LAK on r²SCAN geometries run on a-InGaO (In:Ga = 1:2), Ga atom (bonded to 4 O; 2.98 Å from the defect) at an O vacancy holding one H (charge +1; as H on metal; the missing O was bonded to 2 In and 1 Ga; nearest metals Ga at 1.9 Å, In at 2.7 Å, Ga at 3.0 Å, Ga at 3.2 Å and In at 3.2 Å) (remark: such values missed their lab check; a learned potential made the glass) finished: quadrupole coupling C_Q of ⁷¹Ga = 23.7 MHz
LAK on r²SCAN geometries run on non-crystalline Ga2O3, Ga atom (bonded to 4 O at 1.81 to 1.87 Å), melt-quench model no. 8, without defects (remark: such values missed their lab check; a learned potential made the glass) finished: quadrupole coupling C_Q of ⁷¹Ga = 15.9 MHz
HSE06 on r²SCAN geometries run on a-GaZnO (Ga:Zn = 2:1), Ga atom (bonded to 5 O; to 4 O without the defect; 2.49 Å from the defect) at interstitial H (charge -1; as a hydroxyl; nearest metals Ga at 2.5 Å, Ga at 2.5 Å, Ga at 2.6 Å, Ga at 3.0 Å and Ga at 3.1 Å) (remark: such values missed their lab check; a learned potential made the glass; metals trap two of the electrons; includes a lasting rearrangement of the glass; the sign means little, as η is near 1) finished: quadrupole coupling C_Q of ⁷¹Ga = 9.1 MHz
HSE06 on r²SCAN geometries run on a-GaZnO (Ga:Zn = 1:1), Ga atom (bonded to 4 O; 3.56 Å from the defect) at an O vacancy holding one H (charge -1; as H on metal; the missing O was bonded to 2 Ga and 1 Zn; nearest metals Ga at 1.7 Å, Ga at 2.0 Å, Zn at 2.2 Å, Ga at 3.6 Å and Ga at 3.6 Å) (remark: such values missed their lab check; a learned potential made the glass; metals trap two of the electrons) finished: quadrupole coupling C_Q of ⁷¹Ga = -12.4 MHz
DFT-r2SCAN run on amorphous In-Ga-Zn-O (In:Ga:Zn = 1:4:1), Ga atom (bonded to 5 O; 2.37 Å from the defect) at interstitial H (charge -1; as a hydroxyl; nearest metals Ga at 2.4 Å, Zn at 2.5 Å, Ga at 2.8 Å, In at 2.8 Å and Zn at 3.0 Å) (remark: such values missed their lab check; a learned potential made the glass; metals trap two of the electrons, and in HSE06 such forms are almost never as stable as charge +1) finished: quadrupole coupling C_Q of ⁷¹Ga = 15.4 MHz, field-gradient asymmetry η = 0.23
HSE06 on r²SCAN geometries run on a-InGaO (In:Ga = 1:5), Ga atom (bonded to 5 O; 3.59 Å from the defect) at an O vacancy (charge 0; the missing O was bonded to 3 Ga; nearest metals Ga at 1.4 Å, Ga at 1.7 Å, Ga at 2.1 Å, Ga at 3.1 Å and Ga at 3.6 Å) (remark: such values missed their lab check; a learned potential made the glass) finished: quadrupole coupling C_Q of ⁷¹Ga = 23.0 MHz
HSE06 on r²SCAN geometries run on a-GaZnO (Ga:Zn = 5:1), Ga atom (bonded to 4 O and 1 H; to 4 O without the defect; 1.81 Å from the defect) at an O vacancy with one H 2.1 Å away (charge -1; as H on metal; the missing O was bonded to 3 Ga; the metals nearest to the vacant site are Ga at 1.5 Å, Ga at 1.7 Å, Ga at 2.5 Å, Ga at 3.5 Å and Zn at 3.5 Å) (remark: such values missed their lab check; a learned potential made the glass; metals trap two of the electrons) finished: quadrupole coupling C_Q of ⁷¹Ga = -18.3 MHz
DFT-r2SCAN run on a-GaZnO (Ga:Zn = 1:2), Ga atom (bonded to 4 O; 2.59 Å from the defect) at interstitial H (charge +1; as a hydroxyl; nearest metals Zn at 2.3 Å, Zn at 2.5 Å, Ga at 2.6 Å, Zn at 2.8 Å and Zn at 2.9 Å) (remark: such values missed their lab check; a learned potential made the glass) finished: quadrupole coupling C_Q of ⁷¹Ga = 17.1 MHz, field-gradient asymmetry η = 0.59
DFT-r2SCAN run on amorphous In-Ga-Zn-O (In:Ga:Zn = 2:3:1), Ga atom (bonded to 4 O; to 5 O without the defect; 3.82 Å from the defect) at an O vacancy (charge 0; the missing O was bonded to 1 In, 1 Ga and 2 Zn; nearest metals Ga at 1.3 Å, Zn at 1.8 Å, Zn at 1.9 Å, In at 2.4 Å and In at 3.3 Å) (remark: such values missed their lab check; a learned potential made the glass) finished: quadrupole coupling C_Q of ⁷¹Ga = -5.2 MHz, field-gradient asymmetry η = 0.57
LAK on r²SCAN geometries run on a-InGaO (In:Ga = 1:1), Ga atom (bonded to 4 O; 3.35 Å from the defect) at interstitial H (charge -1; as H on metal; nearest metals Ga at 1.5 Å, Ga at 1.7 Å, Ga at 2.9 Å, In at 3.0 Å and In at 3.3 Å) (remark: such values missed their lab check; a learned potential made the glass; usually not the lowest form at this charge) finished: quadrupole coupling C_Q of ⁷¹Ga = -11.4 MHz
LAK on r²SCAN geometries run on amorphous In-Ga-Zn oxide (In:Ga:Zn = 4:1:1), Ga atom (bonded to 4 O at 1.83 to 1.89 Å), defect-free, quenched sample 5 (remark: such values missed their lab check; a learned potential made the glass; the sign means little, as η is near 1) finished: quadrupole coupling C_Q of ⁷¹Ga = 7.5 MHz
LAK on r²SCAN geometries run on amorphous In-Ga-Zn oxide (In:Ga:Zn = 1:3:2), Ga atom (bonded to 4 O; to 5 O without the defect; 2.30 Å from the defect) at an O vacancy (charge 0; the missing O was bonded to 2 Ga and 2 Zn; nearest metals Zn at 1.5 Å, Ga at 1.5 Å, Zn at 2.3 Å, Ga at 2.3 Å and Ga at 3.5 Å) (remark: such values missed their lab check; a learned potential made the glass) finished: quadrupole coupling C_Q of ⁷¹Ga = 21.4 MHz